HSE06 on r2SCAN+rVV10 geometries gives tetragonal (P42/nmc) HfO2 with Sn on 6.25% of the cation sites (clamped to the polar phase's (111) plane at 0% biaxial strain, in its own lowest orientation, one quasi-random Hf30Sn2O64 cell) (remark: not checked against measurements) a HOMO energy relative to the polar Pca2_1 film, anion-aligned of -0.11 eV and an anion-aligned conduction band edge, with the polar Pca21 film's conduction band edge as zero of 0.25 eV.
HSE06 on r2SCAN+rVV10 geometries gives t-HfO₂:Al (P42/nmc) with 12.5% Al on the cation sublattice and 3.12% charge-compensating V_O on the O sublattice (epitaxially strained to the (001) plane of the polar phase at +2% biaxial strain, in its own lowest-energy orientation, single Hf₂₈Al₄O₆₂ SQS) (remark: not checked against measurements; a more distorted form of the stress-free polar phase is lower; the tetragonal cell is distorted, and is tetragonal only on average) a HOMO energy relative to the polar Pca2_1 film, anion-aligned of -0.09 eV and an anion-aligned conduction band edge, with the polar Pca21 film's conduction band edge as zero of 0.28 eV.